Computed values

With DFT-r2SCAN, we obtain for cubic SrAlF6 [Fm-3m] (+3.6% biaxial strain in the (001) plane, other dimensions held) (remark: without LO-TO splitting) a highest-frequency Γ mode without LO–TO splitting of 593 cm^-1.
With v2-sregTM, we obtain for monoclinic Cs2TeBr4I2 [C2/m] (remark: doubtful) a conduction-band effective mass of 0.39 m0.
With rVV10, we obtain for cubic RuNiZnGa [F-43m] an incompressibility of 168 GPa.
With PET-OMAD-S (machine-learned potential), we obtain for Sr2SSe [R3m] an energy relative to the P4/mmm phase of 73.37 meV atom⁻¹.
With DFT-r2SCAN, we obtain for CsMgAuSe2 [Cmme] a maximum phonon frequency at Γ (simulation cell) of 332.2 cm^-1.
With BLYP, we obtain for β-LiAl (+1.5% biaxial strain in the (110) plane) a calculated energy band gap of 0.00 eV. Experimentally, unstrained LiAl (NaTl type, Fd-3m) has a band gap of 0 eV (metallic, no gap).
With PET-OMAD-S (machine-learned potential), we obtain for monoclinic InGa2BSb3P [Cm] an incompressibility of 56 GPa.
Calculations on rhombohedral Hf3S [R-3c] with MS1 yield a formation energy per atom of -0.60 eV per atom.